[LDA] Cu2 Ni3 Y1 (P6/mmm, #191) (remark: doubtful: it includes the strain energy of another functional's geometry): formation energy from the elements = -0.27 eV per atom